First-principles data

Calculations on CH₃NHC adsorbed on the Cu(111) surface with rev-vdW-DF2 yield a shortest C-Cu distance (adsorbate C, surface Cu) of 1.91 Å, a d_max(C-N) within the adsorbate of 1.46 Å, a N-H bond length of the adsorbed species of 1.02 Å and a C-H bond length of the adsorbed species of 1.10 Å.